DFT results

DFT (PBEsol) predicts that a neutral N antisite on the Al site (NAl) in ordered In0.5Al0.5N (P3m1) (36-atom host supercell) has a mean outward displacement of first-shell atoms from the defect site of 0.170 Å and a greatest distance moved by any host atom of 0.334 Å.

DFT (PBE) gives a neutral Sb-on-As antisite in Ga2AsSb (P3m1) (36-atom cell) a mean outward displacement of first-shell atoms from the defect site of 0.124 Å and a greatest distance moved by any host atom of 0.149 Å.

DFT (r2SCAN) gives a neutral Ti antisite on the Si site (TiSi) (site 6 of 8) in HfTi2TaSi8 (Pm) (24-atom host supercell) a mean outward displacement of first-shell atoms from the defect site of 0.020 Å and a greatest distance moved by any host atom of 0.222 Å.

DFT (PBE) gives a neutral vacancy on the As sublattice (VAs) in modderite (CoAs) (32-atom host supercell) a mean outward displacement of first-shell atoms from the defect site of 0.104 Å and a greatest distance moved by any host atom of 0.145 Å.

DFT (PBE) gives a neutral vacancy on the Ti sublattice (VTi) in TiO2 (C2221) (36-atom host supercell) a mean outward displacement of first-shell atoms from the defect site of -0.154 Å and a greatest distance moved by any host atom of 1.231 Å.

DFT (PBEsol) predicts that a neutral vacancy on the As sublattice (VAs) in In2NAs (R3m) (52-atom host supercell) has a mean outward displacement of first-shell atoms from the defect site of -0.205 Å and a greatest distance moved by any host atom of 0.482 Å.

DFT (PBE) predicts that a neutral vacancy on the C sublattice (VC) in Si2GeC (P-4m2) (32-atom host supercell) has a mean outward displacement of first-shell atoms from the defect site of -0.162 Å and a greatest distance moved by any host atom of 0.306 Å.

DFT (PBE) gives a neutral In antisite on the Al site (InAl) (site 1 of 2) in InGaAl2O6 (R3) (40-atom host supercell) a mean outward displacement of first-shell atoms from the defect site of 0.162 Å and a greatest distance moved by any host atom of 0.211 Å.